{"compound": "MnRuBr6", "space_group": "C2/m", "system": "-1.6% biaxial strain in the (010) plane", "method": "r2SCAN+rVV10", "longest Br bond length in the first coordination shell [Å]": 2.735, "lattice strain Δd/d0 of the (010) planes [%]": 1.032}